compound, system, method, remark, "Ru 3d5/2 binding energy (referenced to the Fermi level, calibrated to one measured line) [eV]", Ru 3d5/2 binding energy shift relative to the substrate peak [eV]
Ru(0001) surface with a 1/4 ML p(2×2) oxygen adlayer in hcp hollow sites, "surface Ru atom (bonded to 9 Ru, and to F of the adsorbate; 1.2 Å below the adsorbate-free surface's top heavy atom; one of 2 alike) beside intact adsorbed TiF4, coverage 0.99 per nm²", RPBE ΔSCF on r²SCAN+rVV10 geometries, "its lab check passed, but had no case like this; a bond of the surface opens", 279.78, -0.21